Calculated properties

1. LiPdAl2 in Fm-3m: MACE-MPA-0 (machine-learned potential) enthalpy of formation -0.6 eV per atom
2. TiSi4C5 in R3m: LDA enthalpy of formation -0.2 eV per atom
3. MgZn4O5 in P6_3mc: PBE (remark: doubtful: it includes the strain energy of another functional's geometry) enthalpy of formation -1.6 eV per atom
4. Cs6NiCdO2 in P-6m2: PBEsol (remark: doubtful: it includes the strain energy of another functional's geometry) enthalpy of formation -0.3 eV per atom
5. MgZnO2 in Pmn2_1: r²SCAN (remark: doubtful: it includes the strain energy of another functional's geometry) enthalpy of formation -2.3 eV per atom
6. Zr2CN in Pnma: SCAN (remark: doubtful: it includes the strain energy of another functional's geometry) enthalpy of formation -1.4 eV per atom
7. SrZnRuO4 in I4mm: r²SCAN (remark: doubtful: it includes the strain energy of another functional's geometry) enthalpy of formation -1.6 eV per atom
8. InY3Al2N6 in P3m1: PET-MAD-S 1.6 (machine-learned potential) enthalpy of formation -1.3 eV per atom
9. GePbCSn in Pmm2: optB88-vdW enthalpy of formation 0.8 eV per atom
10. TaMo2Si6 in C222: PET-OMat-S (machine-learned potential) enthalpy of formation -0.4 eV per atom
11. ZrTiN2 in R-3m: PBEsol enthalpy of formation -1.9 eV per atom
12. melilite-type Na2ZnV2O7: PBE+U enthalpy of formation -2.3 eV per atom
13. PdSe in P4_2/m: PBEsol enthalpy of formation -0.3 eV per atom
14. ZrMoTe4 in P-6m2: rev-vdW-DF2 enthalpy of formation -0.5 eV per atom
15. CrTeO6 in P4mm: r2SCAN+rVV10 enthalpy of formation -1.1 eV per atom
16. Al2SbAs in P3m1: PBE+D3(BJ) enthalpy of formation -0.2 eV per atom